Computed values

crystal, space group, method, result
In₂PdNi intermetallic, P4/mmm, HSE, C13 113.9 GPa; C33 167.9 GPa; C44 65.96 GPa; ν_VRH 0.352; longitudinal acoustic velocity (polycrystalline average) 4.337 km/s; polycrystalline shear wave velocity 2.070 km/s
SrZnC2O6, R-3, BLYP, C13 51.00 GPa; C33 84.18 GPa; C44 24.01 GPa; ν_VRH 0.352; longitudinal acoustic velocity (polycrystalline average) 5.485 km/s; polycrystalline shear wave velocity 2.623 km/s
YTlSe2, P63/mmc, GGA-PBEsol, C13 30.13 GPa; C33 81.26 GPa; C44 26.01 GPa; ν_VRH 0.270; longitudinal acoustic velocity (polycrystalline average) 3.378 km/s; polycrystalline shear wave velocity 1.896 km/s
Nb₂IrZn intermetallic, P4/mmm, GGA-PBEsol, "C13 143.8 GPa; C33 275.9 GPa; C44 135.0 GPa; ħω_p (directional average) 5.963 eV; ħω_p,ab 6.603 eV; Drude plasma frequency for light polarized along c 4.414 eV"
MgY₂Cd intermetallic, P4mm, GGA-PBEsol, "C13 36.80 GPa; C33 75.56 GPa; C44 40.77 GPa; ħω_p (directional average) 4.062 eV; ħω_p,ab 4.421 eV; Drude plasma frequency for light polarized along c 3.228 eV"
YRhH6, R-3m, r²SCAN, C13 45.02 GPa; C33 135.6 GPa; C44 37.69 GPa; ν_VRH 0.252; longitudinal acoustic velocity (polycrystalline average) 5.398 km/s; polycrystalline shear wave velocity 3.108 km/s
NaCu3Se2, P-3m1, GGA-PBEsol, C13 16.46 GPa; C33 27.16 GPa; C44 15.07 GPa; ν_VRH 0.271; longitudinal acoustic velocity (polycrystalline average) 3.044 km/s; polycrystalline shear wave velocity 1.705 km/s
thallium gold antimonide (TlAu₂Sb), R3̄m, GGA-PBEsol, C13 63.47 GPa; C33 67.36 GPa; C44 25.10 GPa; ν_VRH 0.421; longitudinal acoustic velocity (polycrystalline average) 2.550 km/s; polycrystalline shear wave velocity 0.940 km/s
SnZn₂SiP₄, I4̄, GGA-PBEsol, C13 61.45 GPa; C33 123.1 GPa; C44 60.50 GPa; ν_VRH 0.261; longitudinal acoustic velocity (polycrystalline average) 5.933 km/s; polycrystalline shear wave velocity 3.373 km/s
RbKNaP, P63mc, GGA-PBEsol, C13 10.29 GPa; C33 21.89 GPa; C44 10.17 GPa; ν_VRH 0.252; longitudinal acoustic velocity (polycrystalline average) 3.596 km/s; polycrystalline shear wave velocity 2.070 km/s
calcium gallium oxide (Ca₃Ga₂O₆), I4/mmm, GGA-PBEsol, C13 67.19 GPa; C33 235.3 GPa; C44 55.25 GPa; ν_VRH 0.351
GeBi₄STe₆, P3̄m1, rVV10, C13 24.39 GPa; C33 44.84 GPa; C44 25.45 GPa; ν_VRH 0.252
BeCdSSe, P3m1, GGA-PBEsol, C13 43.76 GPa; C33 157.5 GPa; C44 16.68 GPa; ν_VRH 0.339; longitudinal acoustic velocity (polycrystalline average) 4.538 km/s; polycrystalline shear wave velocity 2.239 km/s
TaCuZn₂ intermetallic, P4mm, GGA-PBEsol, "C13 120.5 GPa; C33 168.9 GPa; C44 106.2 GPa; ħω_p (directional average) 6.112 eV; ħω_p,ab 6.653 eV; Drude plasma frequency for light polarized along c 4.854 eV"
Y₃In intermetallic, P4/mmm, GGA-PBEsol, "C13 42.75 GPa; C33 62.40 GPa; C44 46.00 GPa; ħω_p (directional average) 2.978 eV; ħω_p,ab 3.050 eV; Drude plasma frequency for light polarized along c 2.828 eV"
rubidium sodium bromide (RbNaBr₂), R3̄m, LDA, C13 17.93 GPa; C33 34.55 GPa; C44 16.51 GPa; ν_VRH 0.299; longitudinal acoustic velocity (polycrystalline average) 3.078 km/s; polycrystalline shear wave velocity 1.648 km/s